1. Cu2O(100) with bridging OH at an areal density of 5.6/nm², standing in for copper's native oxide, reaction [C4H9O3P]H* + MoCl5 → [C4H9O3P]MoCl4* + HCl at a full inhibitor layer of butylphosphonic acid (bound by BuPO3H2 + OH* → PC4H10O3* + H2O; 5.6 per nm²), 1.43 nm² supercell, gas pressure 10 Pa: transition-state theory on rev-vdW-DF2//r2SCAN+rVV10 (remark: not checked against measurements; from a constrained structure, not a true saddle; the adsorbed precursor is ionized, so this holds only at about one per cell; with estimated vibrations) Arrhenius activation energy of the reaction from the adsorbed state (400 °C) 5.06 eV, log10 of the rate constant of the reaction from the adsorbed state in s⁻¹ (400 °C) -24.7
2. the reaction AlF* → Al* + F* on Al-terminated γ-TiAl(110): optB88-vdW//rev-vdW-DF2 (remark: the same calculation in rev-vdW-DF2 missed its lab check; the saddle has no imaginary mode on a rigid slab) activation barrier from the adsorbed reactant 0.86 eV, energy of the transition state relative to the gas-phase reactant -1.17 eV